Simulation summary

At the DFT (PBEsol) level, rhombohedral SnSiGe$_2$ in #160 shows a volume of 25 Å³ per atom.
According to DFT-LDA, neutral $\mathrm{Y_{i}}$ in half-Heusler YPtSb (48-atom cell) has a calculated gap between filled and empty levels of 0.000 eV.
According to DFT (PBE), the (110) surface plane of cubic CoTe$_2$ in #205 (6.7 Å film) has a mean distance to the nearest neighbour of 2.517 Å, a distance between the film's outermost nuclei of 6.560 Å and a shortest distance between two atoms of 2.442 Å.
At the DFT (PBEsol) level, the (10$\bar{1}$0) surface plane of hexagonal FePd in #194 (4.6 Å film) shows a mean distance to the nearest neighbour of 2.511 Å, a distance between the film's outermost nuclei of 3.383 Å and a shortest distance between two atoms of 2.448 Å.